First-principles data

HfMoPt4Si6 in Pm, no. 6, neutral vacant platinum site (Va(Pt)) (site 1 of 4), supercell size: 24 atoms by PBEsol+DMFT -> maximum PM-phase persistent d-shell moment 0.034 Bohr magnetons, max. instantaneous d moment 1.694 Bohr magnetons
Mg4NiCu in P4/mcc by PBEsol+DMFT -> maximum PM-phase persistent d-shell moment 0.028 Bohr magnetons, max. instantaneous d moment 0.831 Bohr magnetons